Calculated properties

Q: What does HSE give for BaMgMoO6Sr (F-43m) (remark: without LO-TO splitting)?
A: The highest optical phonon frequency at Γ is 832 cm⁻¹.

Task: estimate the rVV10 result for S2Se4Zr3 (R3) (ε_[0001] = -1%, uniaxial).
Answer: elastic strain energy 0.335 meV per atom and axial stress under uniaxial loading (tensile positive) -0.436 GPa